Relaxed structures from a DFT study of these cases:
- an O vacancy with added 2 F near the interface of SiO2 on GaN(1-100)
- an O vacancy near the interface of SiO2 on GaN(1-100)

They can include metastable forms and reference structures, such as a clean host or a free molecule. Learned potentials proposed many of the starting structures, and made any amorphous part.

A periodic cell (F2Ga80H4N80O69Si35, charge +2), relaxed in r2SCAN:
270
Lattice="12.7344 0 0 0 10.3688 0 -0.7418 0.9081 25.2844" pbc="T T T"
N 10.899 4.731 0.385
Ga 10.916 2.758 0.554
N 1.409 4.779 0.647
Ga 10.953 7.97 0.619
Ga 1.395 8.075 0.627
N 10.863 9.918 0.629
N 1.48 10.061 0.592
Ga 1.413 2.828 0.653
N 7.719 4.642 0.691
N 4.595 4.877 0.668
Ga 7.741 8.054 0.711
Ga 4.603 2.917 0.783
Ga 4.547 8.107 0.812
N 4.633 10.05 0.812
Ga 7.741 2.728 0.906
N 7.707 10.01 0.878
Ga 12.488 5.448 1.434
Ga 12.532 0.269 1.466
N 12.519 2.216 1.542
Ga 9.353 5.38 1.511
Ga 2.969 5.507 1.588
N 9.351 7.333 1.59
N 12.544 7.397 1.581
Ga 9.363 0.243 1.69
Ga 2.995 0.317 1.672
N 9.414 2.182 1.691
N 2.991 2.264 1.657
Ga 6.188 5.45 1.659
N 2.925 7.448 1.675
N 6.173 7.399 1.67
Ga 6.157 0.301 1.812
N 6.128 2.232 1.808
N 12.504 4.804 3.316
N 12.528 9.993 3.347
Ga 12.512 2.845 3.377
N 2.968 4.829 3.422
N 9.35 4.794 3.385
Ga 9.351 7.999 3.429
Ga 12.526 8.032 3.397
Ga 9.374 2.844 3.483
Ga 2.966 2.877 3.474
N 6.159 4.82 3.489
Ga 6.16 8.029 3.506
Ga 2.937 8.052 3.488
N 9.352 9.948 3.492
N 2.968 10.005 3.48
Ga 6.155 2.873 3.583
N 6.153 9.971 3.586
Ga 10.966 0.246 4.341
Ga 1.35 0.272 4.337
N 1.355 2.223 4.346
Ga 1.344 5.444 4.306
Ga 10.946 5.432 4.304
N 10.949 7.382 4.346
Ga 4.54 0.271 4.425
Ga 7.777 0.252 4.418
N 4.54 2.22 4.425
N 7.782 2.204 4.416
N 10.962 2.197 4.374
Ga 7.779 5.437 4.36
Ga 4.545 5.458 4.373
N 1.347 7.395 4.379
N 4.544 7.403 4.388
N 7.771 7.381 4.377
Ga 1.351 2.847 6.18
Ga 7.767 2.843 6.237
Ga 10.928 2.84 6.197
Ga 4.546 2.854 6.239
N 1.348 4.799 6.159
N 4.553 4.804 6.209
N 7.765 4.793 6.196
N 10.921 4.793 6.155
Ga 1.351 8.032 6.201
Ga 4.543 8.032 6.221
Ga 7.766 8.026 6.209
Ga 10.93 8.025 6.18
N 1.354 9.984 6.178
N 4.541 9.979 6.242
N 7.76 9.972 6.239
N 10.938 9.973 6.183
N 2.941 2.202 7.106
N 6.159 2.203 7.122
N 12.506 2.197 7.115
Ga 2.938 5.436 7.086
Ga 6.167 5.43 7.099
Ga 9.352 5.427 7.119
Ga 12.495 5.428 7.095
N 2.941 7.387 7.122
N 6.156 7.38 7.09
N 9.359 7.379 7.116
N 12.507 7.38 7.129
Ga 2.936 10.619 7.115
Ga 6.151 10.621 7.113
Ga 9.36 10.617 7.125
Ga 12.515 10.618 7.112
N 9.352 2.2 7.154
Ga -0.255 2.829 8.938
Ga 2.942 2.836 8.925
Ga 6.165 2.837 8.949
N 2.934 4.793 8.926
N 6.178 4.785 8.936
N 12.466 4.781 8.935
Ga 6.173 8.027 8.913
Ga 9.358 8.02 8.948
N -0.236 9.967 8.945
N 2.935 9.962 8.943
N 6.148 9.97 8.933
Ga 9.331 2.835 8.993
N 9.339 4.782 8.96
Ga -0.252 8.026 8.961
Ga 2.933 8.017 8.964
N 9.343 9.973 8.954
N 1.348 2.165 9.808
N 4.553 2.178 9.813
Ga 1.318 5.434 9.815
Ga 4.568 5.426 9.783
N 4.571 7.377 9.798
N 7.758 7.358 9.81
Ga 4.54 10.595 9.829
Ga 7.733 10.626 9.84
N 7.727 2.21 9.927
N 10.918 2.196 9.922
Ga 7.762 5.405 9.899
Ga 10.899 5.41 9.924
N 1.329 7.383 9.896
N 10.929 7.364 9.916
Ga 1.355 10.579 9.877
Ga 10.927 10.607 9.888
Ga 1.312 2.811 11.588
Ga 4.569 2.798 11.616
N 4.58 4.741 11.6
N 1.289 4.756 11.635
Ga 4.597 8.044 11.647
Ga 7.772 8.028 11.598
N 7.714 9.975 11.637
N 10.927 9.942 11.7
N 1.35 9.954 11.717
N 4.532 9.978 11.653
Ga 7.704 2.835 11.787
Ga 10.912 2.84 11.759
N 7.769 4.774 11.761
N 10.871 4.787 11.783
Ga 1.306 8.022 11.807
Ga 10.928 7.992 11.752
N 2.982 7.263 12.236
Ga 2.948 5.406 12.293
N 2.928 2.238 12.488
N 6.211 7.344 12.518
N -0.195 2.131 12.621
N 9.315 2.139 12.629
Ga 6.133 5.39 12.599
N 9.298 7.398 12.62
Ga 6.131 10.552 12.619
Ga 9.308 10.573 12.58
N 6.077 2.144 12.723
Ga -0.251 5.377 12.701
Ga -0.241 10.526 12.693
Ga 2.955 10.551 12.664
Ga 9.308 5.418 12.825
N -0.251 7.32 12.863
H 9.339 2.42 13.613
F 2.841 4.478 14.043
Si 2.872 2.795 14.108
O 5.987 4.449 14.148
O 6.051 9.552 14.132
Si -0.014 2.783 14.24
O -0.189 4.37 14.219
Si 6.325 7.982 14.168
Si 9.204 8.156 14.231
O 9.162 9.753 14.17
H 2.999 10.322 14.179
Si 5.778 2.879 14.325
O -0.235 9.596 14.265
F 2.601 7.9 14.478
Si 12.168 8.049 14.522
O 9.342 4.959 14.6
O 1.494 2.404 14.788
O 4.248 2.514 14.823
O 5.135 7.092 14.808
O 7.777 7.594 14.811
O 10.604 7.706 14.893
O 11.66 1.932 15.091
O 6.615 2.166 15.465
Si 3.773 7.568 15.496
O 0.172 7.378 15.797
Si 9.294 4.673 16.197
O 4.114 8.966 16.2
O 3.222 6.35 16.364
Si 11.361 2.289 16.646
O 10.362 3.528 16.608
O 7.853 4.08 16.644
Si 7.254 2.61 16.887
O 8.301 1.415 17.059
O 9.58 5.888 17.224
O 0.024 2.728 17.322
Si 0.135 7.583 17.427
O 10.791 1.006 17.451
O 0.528 9.139 17.644
Si 4.014 9.247 17.78
Si 2.86 6.448 17.947
O 2.865 10.366 17.981
O 1.257 6.594 18.074
Si 9.35 1.056 18.203
O 6.312 2.66 18.185
O 11.471 7.311 18.17
O 3.622 7.801 18.431
O 5.401 9.7 18.437
Si 10.096 6.564 18.599
O 3.469 5.149 18.652
Si 1.434 9.998 18.664
Si 0.39 2.501 18.884
O 8.935 10.065 18.898
O 8.923 7.55 19.113
O 0.683 0.945 19.157
O 1.663 3.384 19.21
O 9.382 2.263 19.288
O 4.173 2.711 19.535
Si 3.1 3.897 19.617
Si 5.762 2.472 19.69
O 11.902 2.992 19.799
O 10.396 5.621 19.907
Si 8.582 8.888 19.933
O 1.79 9.059 19.904
Si 5.697 9.823 20.039
O 6.037 1.008 20.309
Si 10.531 2.429 20.425
O 7.017 8.945 20.379
O 6.43 3.489 20.756
O 4.349 9.38 20.849
O 10.84 0.945 20.966
O 3.092 7.066 20.982
Si 2.887 8.662 21.007
O 3.095 4.44 21.132
O 8.116 5.457 21.163
O 9.527 9.036 21.245
Si 9.709 5.127 21.298
O 5.378 5.83 21.269
O 9.975 3.532 21.462
Si 6.66 4.865 21.552
Si 3.79 5.791 21.643
O -0.63 9.004 21.776
Si 10.762 9.928 21.797
O 2.09 9.047 22.341
O 10.324 5.793 22.682
Si 0.577 9.267 22.848
O 0.336 10.866 23.127
O 6.69 4.739 23.18
O 3.46 5.787 23.233
O 10.569 10.434 23.317
O 2.649 0.939 23.825
O 8.231 11.045 23.804
O 5.445 11.094 23.868
O 8.265 6.681 23.954
Si 9.875 6.502 24.07
Si 1.113 1.316 24.245
O 5.636 6.9 24.154
O 0.467 8.408 24.212
Si 9.766 1.056 24.261
O 10.103 2.621 24.334
O 0.789 2.876 24.343
Si 6.899 5.915 24.252
O 10.448 7.957 24.348
Si 4.049 6.673 24.419
Si 6.88 1.196 24.509
Si 4.051 1.339 24.478
O 4.12 2.933 24.532
O 3.47 8.146 24.545
H 7.086 8.759 24.467
O 6.992 2.767 24.628
H 0.705 6.036 24.968

A periodic cell (F2Ga80H4N80O69Si35, charge +3, net moment 1 μB), relaxed in r2SCAN:
270
Lattice="12.7344 0 0 0 10.3688 0 -0.7418 0.9081 25.2844" pbc="T T T"
N 10.891 4.732 0.377
Ga 10.911 2.756 0.537
Ga 1.408 2.83 0.641
N 1.407 4.781 0.639
Ga 10.965 7.976 0.608
Ga 1.393 8.077 0.618
N 10.859 9.918 0.621
N 1.474 10.062 0.583
N 7.718 4.649 0.683
N 4.6 4.887 0.658
Ga 4.599 2.922 0.763
Ga 4.531 8.118 0.807
Ga 7.735 8.068 0.805
N 4.624 10.055 0.802
Ga 7.736 2.732 0.881
N 7.697 10.004 0.859
Ga 12.487 5.446 1.429
Ga 12.53 0.271 1.461
N 12.512 2.218 1.531
Ga 9.354 5.366 1.508
N 2.989 2.27 1.645
Ga 2.967 5.507 1.581
N 9.353 7.328 1.575
N 12.544 7.397 1.574
Ga 9.367 0.249 1.681
Ga 2.986 0.323 1.665
N 9.404 2.183 1.677
Ga 6.185 5.442 1.661
N 2.919 7.449 1.669
N 6.162 7.4 1.666
Ga 6.139 0.309 1.805
N 6.128 2.237 1.793
N 12.502 4.804 3.31
N 12.525 9.993 3.34
Ga 12.507 2.844 3.369
N 2.967 4.831 3.415
N 9.348 4.794 3.38
Ga 9.351 8.004 3.439
Ga 12.527 8.031 3.392
Ga 9.368 2.841 3.474
Ga 2.964 2.878 3.466
N 6.157 4.821 3.486
Ga 6.15 8.033 3.517
Ga 2.931 8.053 3.484
N 2.965 10.007 3.472
N 9.347 9.95 3.479
Ga 6.153 2.872 3.573
N 6.15 9.974 3.575
Ga 10.963 0.245 4.339
Ga 1.346 0.271 4.336
N 1.353 2.223 4.339
Ga 1.341 5.443 4.305
Ga 10.944 5.428 4.304
N 10.945 7.38 4.335
Ga 4.534 0.272 4.425
Ga 7.772 0.253 4.417
N 4.538 2.222 4.419
N 7.78 2.205 4.411
N 10.957 2.197 4.367
Ga 7.777 5.435 4.362
Ga 4.541 5.456 4.375
N 1.344 7.395 4.375
N 4.538 7.403 4.385
N 7.768 7.383 4.369
Ga 1.35 2.844 6.177
Ga 7.764 2.841 6.235
Ga 10.926 2.837 6.193
Ga 4.545 2.852 6.237
N 1.348 4.798 6.155
N 4.552 4.804 6.208
N 7.764 4.792 6.195
N 10.92 4.791 6.152
Ga 1.351 8.028 6.2
Ga 4.54 8.029 6.223
Ga 7.762 8.024 6.209
Ga 10.931 8.021 6.177
N 1.355 9.983 6.174
N 4.541 9.978 6.237
N 7.758 9.972 6.233
N 10.937 9.972 6.176
N 2.941 2.201 7.106
N 6.159 2.202 7.123
N 12.506 2.195 7.111
Ga 2.936 5.435 7.092
Ga 6.165 5.431 7.105
Ga 9.35 5.425 7.124
Ga 12.493 5.427 7.098
N 2.94 7.386 7.126
N 6.157 7.38 7.09
N 9.358 7.378 7.114
N 12.503 7.378 7.122
Ga 2.934 10.616 7.12
Ga 6.149 10.618 7.12
Ga 9.356 10.613 7.127
Ga 12.511 10.614 7.115
N 9.351 2.198 7.152
Ga -0.254 2.826 8.938
Ga 2.944 2.835 8.929
N 2.937 4.793 8.93
N 6.177 4.784 8.94
N 12.468 4.778 8.935
Ga 6.167 8.021 8.916
N -0.232 9.965 8.942
N 2.938 9.961 8.945
N 6.146 9.968 8.936
Ga 6.164 2.835 8.953
Ga 9.33 2.831 8.995
N 9.338 4.78 8.961
Ga -0.245 8.018 8.957
Ga 2.935 8.014 8.97
Ga 9.358 8.017 8.951
N 9.343 9.971 8.954
N 1.349 2.163 9.81
N 4.554 2.177 9.819
Ga 1.316 5.435 9.82
Ga 4.569 5.428 9.793
N 4.572 7.377 9.82
N 7.757 7.356 9.817
Ga 4.54 10.593 9.843
Ga 7.731 10.622 9.85
N 7.728 2.208 9.93
N 10.92 2.193 9.921
Ga 7.761 5.403 9.909
Ga 10.899 5.408 9.93
N 1.327 7.382 9.904
N 10.932 7.362 9.916
Ga 1.356 10.576 9.883
Ga 10.928 10.603 9.891
Ga 1.313 2.805 11.593
Ga 4.572 2.793 11.626
N 4.58 4.741 11.61
N 1.292 4.755 11.64
Ga 7.777 8.026 11.611
Ga 4.631 8.054 11.65
N 7.716 9.973 11.645
N 10.932 9.941 11.7
N 1.355 9.955 11.719
N 4.534 9.981 11.668
Ga 7.705 2.833 11.796
Ga 10.914 2.839 11.762
N 7.77 4.773 11.766
N 10.874 4.785 11.784
Ga 1.283 8.027 11.788
Ga 10.931 7.991 11.755
N 2.984 7.252 12.228
Ga 2.947 5.37 12.314
N 2.929 2.24 12.496
N 6.219 7.342 12.542
N -0.195 2.131 12.624
N 9.318 2.138 12.631
Ga 6.138 5.389 12.613
N 9.306 7.397 12.626
Ga 6.134 10.553 12.637
Ga 9.313 10.572 12.585
N 6.079 2.144 12.732
Ga -0.252 5.376 12.708
Ga -0.237 10.528 12.698
Ga 2.954 10.549 12.685
Ga 9.312 5.417 12.832
N -0.244 7.32 12.864
H 9.345 2.418 13.615
Si 2.87 2.786 14.121
F 2.841 4.476 14.061
O 6.061 9.55 14.149
Si -0.016 2.783 14.246
O -0.185 4.371 14.222
O 5.978 4.448 14.157
Si 6.347 7.982 14.194
Si 9.223 8.157 14.241
O 9.18 9.753 14.175
H 2.988 10.323 14.198
Si 5.776 2.878 14.337
O -0.222 9.597 14.266
F 2.67 7.824 14.407
Si 12.182 8.05 14.526
O 9.349 4.951 14.6
O 1.49 2.399 14.794
O 4.247 2.507 14.832
O 7.801 7.595 14.827
O 5.179 7.085 14.862
O 10.622 7.702 14.898
O 11.655 1.933 15.092
O 6.612 2.164 15.475
Si 3.792 7.549 15.504
O 0.197 7.383 15.796
Si 9.297 4.67 16.199
O 4.067 8.968 16.19
O 3.215 6.344 16.369
O 10.366 3.529 16.616
O 7.855 4.08 16.641
Si 11.362 2.287 16.65
Si 7.257 2.612 16.893
O 8.302 1.413 17.058
O 9.581 5.889 17.219
O 0.028 2.723 17.322
Si 0.137 7.584 17.428
O 10.794 1.005 17.456
O 0.524 9.142 17.648
Si 3.998 9.252 17.773
Si 2.856 6.448 17.954
O 2.857 10.375 17.989
O 1.253 6.596 18.083
Si 9.35 1.054 18.202
O 6.325 2.67 18.198
O 11.469 7.313 18.163
O 3.614 7.807 18.433
O 5.391 9.703 18.422
Si 10.097 6.565 18.593
O 3.469 5.155 18.665
Si 1.425 10.005 18.665
Si 0.389 2.505 18.887
O 8.934 10.063 18.897
O 8.921 7.545 19.11
O 0.675 0.948 19.17
O 1.662 3.385 19.22
O 9.377 2.261 19.287
O 4.175 2.712 19.536
Si 3.101 3.897 19.622
Si 5.763 2.473 19.696
O 11.898 2.998 19.797
O 10.398 5.623 19.904
Si 8.575 8.884 19.924
O 1.781 9.062 19.908
Si 5.693 9.822 20.023
O 6.036 1.004 20.307
Si 10.528 2.431 20.42
O 7.009 8.94 20.368
O 6.422 3.482 20.782
O 4.348 9.378 20.842
O 10.837 0.946 20.965
O 3.083 7.066 20.992
Si 2.889 8.662 20.996
O 3.104 4.439 21.14
O 8.115 5.458 21.162
O 9.514 9.034 21.244
Si 9.707 5.125 21.288
O 5.387 5.844 21.251
O 9.973 3.532 21.462
Si 6.658 4.872 21.547
Si 3.802 5.793 21.633
O -0.64 9 21.768
Si 10.751 9.927 21.783
O 2.086 9.055 22.334
O 10.304 5.791 22.684
Si 0.568 9.269 22.831
O 0.324 10.864 23.121
O 6.681 4.78 23.186
O 3.514 5.792 23.232
O 10.562 10.426 23.31
O 2.639 0.941 23.816
O 8.219 11.009 23.803
O 5.435 11.079 23.859
O 8.261 6.744 23.966
Si 9.874 6.513 24.064
Si 9.759 1.047 24.25
Si 1.103 1.318 24.235
O 5.66 6.976 24.182
O 0.474 8.406 24.199
O 10.075 2.616 24.322
O 0.778 2.877 24.334
Si 6.901 5.952 24.251
O 10.467 7.961 24.341
Si 4.064 6.697 24.415
Si 6.869 1.196 24.484
Si 4.041 1.338 24.464
O 4.126 2.931 24.518
O 3.459 8.161 24.537
H 7.201 8.749 24.49
O 6.994 2.763 24.604
H 0.702 6.037 24.96

A periodic cell (F2Ga80H4N80O69Si35, charge +1, net moment 1 μB), relaxed in HSE06:
270
Lattice="12.7344 0 0 0 10.3688 0 -0.7418 0.9081 25.2844" pbc="T T T"
N 10.899 4.725 0.4
Ga 10.912 2.752 0.574
Ga 10.938 7.959 0.633
Ga 1.392 8.068 0.638
N 10.86 9.913 0.638
N 1.476 10.056 0.604
Ga 1.411 2.818 0.672
N 7.717 4.631 0.703
N 1.405 4.769 0.665
N 4.587 4.861 0.68
Ga 7.739 8.04 0.671
Ga 4.602 2.902 0.802
Ga 4.556 8.089 0.818
N 4.63 10.038 0.82
Ga 7.738 2.715 0.919
N 7.706 10.008 0.886
Ga 12.485 5.444 1.449
Ga 12.525 0.261 1.479
Ga 9.346 5.384 1.522
N 12.516 2.209 1.556
Ga 2.967 5.501 1.6
N 9.344 7.331 1.595
N 12.54 7.392 1.586
Ga 9.353 0.234 1.699
Ga 2.996 0.305 1.682
N 9.411 2.175 1.702
N 2.987 2.253 1.671
Ga 6.186 5.448 1.665
N 2.923 7.441 1.678
N 6.17 7.391 1.675
Ga 6.159 0.288 1.818
N 6.125 2.223 1.82
N 12.503 4.797 3.33
Ga 12.51 2.837 3.39
N 2.968 4.821 3.434
N 9.349 4.787 3.393
Ga 9.349 7.985 3.423
Ga 12.523 8.021 3.405
N 12.527 9.985 3.357
Ga 9.374 2.836 3.491
Ga 2.967 2.867 3.486
N 6.159 4.812 3.495
Ga 2.941 8.041 3.492
Ga 6.165 8.015 3.502
N 9.352 9.942 3.499
N 2.969 9.997 3.488
Ga 6.156 2.864 3.589
N 6.153 9.963 3.592
Ga 10.961 0.235 4.348
Ga 1.35 0.261 4.342
Ga 1.345 5.438 4.314
Ga 10.942 5.429 4.311
Ga 7.776 0.239 4.422
Ga 4.544 0.259 4.431
N 1.355 2.215 4.356
N 4.54 2.212 4.435
N 7.782 2.196 4.425
N 10.96 2.19 4.384
Ga 7.779 5.432 4.365
Ga 4.548 5.452 4.379
N 1.349 7.388 4.383
N 4.545 7.396 4.395
N 7.772 7.375 4.386
N 10.946 7.377 4.352
Ga 1.355 2.838 6.185
Ga 4.551 2.845 6.243
Ga 7.77 2.835 6.24
Ga 10.932 2.832 6.201
N 1.352 4.792 6.169
N 4.557 4.797 6.219
N 7.767 4.786 6.205
N 10.923 4.785 6.165
Ga 1.357 8.022 6.203
Ga 4.549 8.022 6.221
Ga 7.769 8.016 6.207
Ga 10.935 8.014 6.178
N 1.36 9.977 6.186
N 4.545 9.972 6.249
N 7.762 9.966 6.247
N 10.941 9.967 6.191
N 2.945 2.196 7.116
N 6.163 2.197 7.133
N 12.51 2.191 7.121
Ga 2.943 5.432 7.089
Ga 6.172 5.427 7.101
Ga 9.354 5.422 7.121
Ga 12.497 5.425 7.094
N 2.946 7.381 7.133
N 6.162 7.375 7.1
N 9.361 7.374 7.126
N 12.508 7.374 7.13
Ga 2.941 10.61 7.117
Ga 6.155 10.611 7.117
Ga 9.361 10.607 7.125
Ga 12.516 10.608 7.112
N 9.355 2.193 7.162
Ga -0.248 2.825 8.935
Ga 2.95 2.832 8.927
Ga 6.17 2.832 8.95
N -0.261 4.777 8.943
N 2.943 4.791 8.938
N 6.183 4.781 8.947
Ga 6.173 8.018 8.912
Ga 9.363 8.014 8.947
N -0.226 9.963 8.949
N 6.151 9.966 8.944
Ga 9.336 2.83 8.992
N 9.344 4.778 8.969
Ga -0.237 8.016 8.951
Ga 2.943 8.012 8.964
N 2.945 9.959 8.951
N 9.348 9.97 8.962
N 1.355 2.164 9.814
N 4.56 2.176 9.824
Ga 1.323 5.436 9.81
Ga 4.577 5.428 9.783
N 4.579 7.377 9.825
N 7.761 7.356 9.825
Ga 4.547 10.591 9.834
Ga 7.737 10.619 9.841
N 7.732 2.207 9.934
N 10.926 2.194 9.924
Ga 7.768 5.404 9.9
Ga 10.906 5.408 9.921
N 1.333 7.381 9.906
N 10.938 7.362 9.919
Ga 1.362 10.576 9.871
Ga 10.936 10.602 9.879
Ga 1.319 2.809 11.586
Ga 4.581 2.796 11.618
N 4.588 4.742 11.61
N 1.298 4.757 11.64
Ga 7.781 8.027 11.606
Ga 4.639 8.054 11.64
N 7.721 9.974 11.646
Ga 10.937 7.995 11.743
N 10.94 9.944 11.698
N 1.362 9.957 11.716
N 4.541 9.98 11.669
Ga 7.714 2.834 11.784
Ga 10.92 2.841 11.752
N 7.777 4.775 11.771
N 10.879 4.788 11.789
Ga 1.288 8.029 11.77
N 2.989 7.252 12.227
Ga 2.954 5.367 12.298
N 2.936 2.247 12.492
N 6.224 7.344 12.55
N -0.187 2.135 12.624
N 9.325 2.139 12.624
Ga 6.145 5.388 12.604
N 9.314 7.403 12.624
Ga 6.14 10.552 12.627
Ga 9.321 10.574 12.569
N 6.087 2.145 12.731
Ga -0.244 5.379 12.697
Ga -0.228 10.529 12.682
Ga 2.96 10.554 12.671
Ga 9.318 5.423 12.825
N -0.237 7.324 12.86
H 9.351 2.413 13.607
Si 2.881 2.783 14.113
O 5.973 4.446 14.149
F 2.854 4.468 14.058
O 6.076 9.552 14.144
Si -0.001 2.79 14.236
O -0.168 4.374 14.214
Si 6.369 7.99 14.19
Si 9.238 8.168 14.227
O 9.198 9.761 14.165
H 2.989 10.354 14.194
Si 5.78 2.878 14.325
O -0.213 9.601 14.255
F 2.728 7.841 14.408
Si 12.19 8.058 14.509
O 9.343 4.983 14.61
O 1.501 2.406 14.792
O 4.255 2.504 14.828
O 7.822 7.615 14.825
O 5.226 7.091 14.893
O 10.633 7.716 14.89
O 11.671 1.952 15.094
O 6.618 2.181 15.473
Si 3.834 7.557 15.51
O 0.199 7.4 15.788
Si 9.291 4.689 16.2
O 4.099 8.973 16.198
O 3.239 6.35 16.358
Si 11.36 2.308 16.642
O 10.357 3.54 16.599
O 7.851 4.099 16.643
Si 7.247 2.634 16.893
O 8.292 1.443 17.083
O 9.575 5.888 17.243
O 0.012 2.747 17.332
O 10.785 1.022 17.432
Si 0.143 7.583 17.418
O 0.525 9.135 17.662
Si 4.008 9.249 17.778
Si 2.866 6.449 17.937
O 2.859 10.366 17.97
O 1.265 6.593 18.054
Si 9.358 1.076 18.205
O 6.298 2.693 18.182
O 11.483 7.293 18.155
O 3.622 7.801 18.419
O 5.393 9.698 18.434
O 3.471 5.153 18.642
Si 10.103 6.571 18.608
Si 1.438 9.998 18.667
Si 0.396 2.508 18.885
O 8.947 10.081 18.887
O 0.689 0.951 19.143
O 8.944 7.574 19.111
O 1.676 3.382 19.192
O 9.414 2.273 19.292
O 4.178 2.735 19.553
Si 3.099 3.914 19.619
Si 5.765 2.491 19.691
O 11.926 2.999 19.817
O 10.399 5.643 19.921
Si 8.597 8.912 19.929
O 1.814 9.071 19.904
Si 5.7 9.834 20.032
O 6.038 1.02 20.284
Si 10.551 2.44 20.439
O 7.028 8.967 20.36
O 6.449 3.491 20.754
O 4.358 9.399 20.847
O 10.856 0.959 20.976
O 3.124 7.089 20.997
Si 2.9 8.679 21.021
O 3.066 4.471 21.122
O 8.12 5.455 21.161
O 9.536 9.066 21.236
Si 9.714 5.14 21.313
O 5.375 5.804 21.283
O 9.991 3.547 21.461
Si 6.669 4.859 21.566
Si 3.788 5.797 21.661
O -0.626 9.022 21.784
Si 10.769 9.947 21.812
O 2.089 9.065 22.338
O 10.324 5.796 22.694
Si 0.579 9.277 22.863
O 0.337 10.873 23.139
O 6.713 4.724 23.182
O 3.44 5.78 23.239
O 10.561 10.449 23.323
O 2.644 0.936 23.842
O 8.229 11.059 23.815
O 5.438 11.099 23.878
O 8.267 6.65 23.965
Si 9.872 6.495 24.094
O 5.622 6.846 24.151
O 0.474 8.418 24.215
Si 9.758 1.059 24.281
Si 1.112 1.313 24.267
Si 6.9 5.894 24.267
O 10.102 2.62 24.352
O 0.787 2.87 24.36
Si 4.042 6.649 24.435
O 10.438 7.949 24.358
H 7.022 8.768 24.44
Si 6.875 1.19 24.527
Si 4.047 1.333 24.496
O 4.101 2.925 24.547
O 6.972 2.761 24.641
O 3.476 8.123 24.553
H 0.701 6.022 24.988
